Computed values

- C_O-H complex near the a-SiO₂/a-InGaZnO₄ interface, 1.7 Å deep in a-InGaZnO₄, measured from interface 1: HISS (remark: one site in one model; includes a wider rearrangement of the stack; not checked against measurements) binding energy (positive if bound) relative to a free H atom (charge +2 before and after) 2.08 eV, binding energy (positive if bound) relative to a free H atom (charge +1 before and after) 2.89 eV
- an O vacancy with added H near the interface of SiO2 on the polar faces of GaN, 2.5 Å into the amorphous SiO2 from interface 1, the Ga face, (0001), of GaN against SiO2: r2SCAN (remark: one site in one model; the passivant doesn't stay bonded at the defect; not checked against measurements) binding energy (positive if bound) relative to a free H atom (charge +1 before and after) 3.99 eV, binding energy (positive if bound) relative to a free H atom (Fermi level at mid-gap of GaN) 3.16 eV, binding energy (positive if bound) relative to a free H atom (Fermi level at the CBM of GaN) 2.70 eV
- N on As's site with added H near the interface of Al2O3 on As-terminated In0.5Ga0.5As(001), 3.8 Å beneath the top (001) surface of In₀.₅Ga₀.₅As, As-terminated, in contact with Al₂O₃, interface 1: HISS (remark: one site in one model; not checked against measurements) binding energy (positive if bound) relative to a free H atom (charge 0 before and after) 2.76 eV, binding energy (positive if bound) relative to a free H atom (Fermi level at the VBM of In0.5Ga0.5As) 3.60 eV, binding energy (positive if bound) relative to a free H atom (Fermi level at mid-gap of In0.5Ga0.5As) 3.18 eV